Computed values

Q: What does DFT (PBEsol) give for a 4-atom Ru cluster on α-cristobalite SiO2(101) with 2.4 OSiMe3 and 2.4 OH per nm² (lowest form found, unreacted with the surface) (remark: the same calculation in r2SCAN+rVV10 missed its lab check; may include a change of the surface itself; an atom lies within the surface; rests on an intact structure that is metastable against reacting with the surface; the flat form isn't level)?
A: The binding energy per atom against isolated adatoms (positive if bound) is 2.33 eV, the energy to detach one atom as an isolated adatom is 3.95 eV and the energy to split into adsorbed clusters of 2 and 2 atoms is 5.35 eV.